orthorhombic uranium diarsenide in Pnma was studied in HSE06, where its calculated bandgap equals 0.00 eV. When UAs2 (P4/nmm) is measured, the band gap is 0 eV (a metal, no gap).
Within r2SCAN, hexagonal Ti6Sb2P in P-62m is found to have an electron occupation of the 3p subshell per phosphorus atom of 3.8 and a barycentre of the filled part of the P 3p band referenced to the Fermi energy of -4.70 eV.
monoclinic indium triiodide in C2/c was studied in r2SCAN+rVV10, where its principal component of the electric field gradient at the indium site equals -12.1 ×10²¹ V/m², its asymmetry parameter η of the In EFG tensor equals 0.88, its modulus of the indium nuclear quadrupole coupling e²Qq/h equals 225 MHz and its maximum indium nuclear quadrupole resonance (NQR) frequency equals 35.1 MHz.
monoclinic Hf2ZrTi3N6 in C2/m was studied in r2SCAN, where its modulus of the zirconium nuclear quadrupole coupling e²Qq/h equals 0.558 MHz and its maximum zirconium nuclear quadrupole resonance (NQR) frequency equals 0.156 MHz.